{"formula": "CS2", "sg": "R-3c", "case": "at 1 GPa", "xc": "HSE06+D3", "computed band-gap energy [eV]": 3.8}
{"formula": "hexagonal CsTaI3", "sg": "P6_3/mmc, No. 194", "xc": "HSE06", "computed band-gap energy [eV]": 0.0}
{"formula": "triclinic C4H12P10S8", "sg": "P-1, No. 2", "case": "at 2 GPa", "xc": "HSEsol", "computed band-gap energy [eV]": 0.8}
{"formula": "monoclinic C2H6Zn", "sg": "P2_1/c, No. 14", "case": "at 8 GPa", "xc": "HSE12", "computed band-gap energy [eV]": 5.3}
{"formula": "NaLa2TlSe3S", "sg": "C2/m", "case": "C2/m order with 42% unlike pairs", "xc": "r²SCAN", "computed band-gap energy [eV]": 1.8}
{"formula": "tetragonal Ti2Mn2Pd2AlGe", "sg": "P-4m2, No. 115", "xc": "HSE06", "computed band-gap energy [eV]": 0.0}
{"formula": "trigonal ZrTi2Pt3Si3", "sg": "P3m1, No. 156", "xc": "PBEsol+DMFT", "computed band-gap energy [eV]": 1.0}
{"formula": "monoclinic C10H10Cl2N2Pd", "sg": "C2/m, No. 12", "xc": "revM06", "computed band-gap energy [eV]": 5.9}
{"formula": "monoclinic LaY3Ge2Mo2O16", "sg": "C2, No. 5", "case": "+3% biaxial strain in the (010) plane", "xc": "SOGGA11-X", "computed band-gap energy [eV]": 5.8}
{"formula": "triclinic Zn3P2O8", "sg": "P-1, No. 2", "xc": "PBEsol", "computed band-gap energy [eV]": 3.2}
{"formula": "trigonal Al2WO6", "sg": "P-31m, No. 162", "xc": "HSE06", "computed band-gap energy [eV]": 3.8}
{"formula": "hexagonal CuIn6Sb2", "sg": "P-62c, No. 190", "xc": "r²SCAN", "computed band-gap energy [eV]": 0.0}
{"formula": "tetragonal CsAu2PO4", "sg": "I-42m, No. 121", "xc": "HSE06", "computed band-gap energy [eV]": 1.2}
{"formula": "HfTi2PdNi3P4", "sg": "Pm", "case": "at 8 GPa", "xc": "HSE06", "computed band-gap energy [eV]": 0.0}
{"formula": "La4As2SbBi", "sg": "P2/m", "case": "+2.4% uniaxial strain along [100], other dimensions held", "xc": "HSE06", "computed band-gap energy [eV]": 0.0}
{"formula": "K3AuSn4", "sg": "Pmmn", "case": "at 1 GPa", "xc": "HSE06", "computed band-gap energy [eV]": 0.9}
{"formula": "HfPtS4", "sg": "P1", "xc": "LDA", "computed band-gap energy [eV]": 0.8}
{"formula": "Mo2AlCo5", "sg": "Amm2", "xc": "HSE03", "computed band-gap energy [eV]": 0.0}
{"formula": "tetragonal silver orthovanadate", "sg": "I-42m, No. 121", "xc": "LDA", "computed band-gap energy [eV]": 0.4}
{"formula": "InAl2BN4", "sg": "Cm", "xc": "r²SCAN", "computed band-gap energy [eV]": 2.5}
{"formula": "rhombohedral InGa6Sb7", "sg": "R3, No. 146", "xc": "r²SCAN", "computed band-gap energy [eV]": 0.3}
{"formula": "orthorhombic LaAuCu2", "sg": "Cmcm, No. 63", "xc": "HLE17", "computed band-gap energy [eV]": 0.0}
{"formula": "YInOS2", "sg": "P4/nmm", "xc": "PBEsol", "computed band-gap energy [eV]": 1.2}
{"formula": "V2MoNi", "sg": "P4/mmm", "case": "at 3 GPa", "xc": "HSE06", "computed band-gap energy [eV]": 0.0}